Compound	Space group	Method	Atomic volume [Å3/atom]
spinel cadmium gallium oxide	#227	HSE	11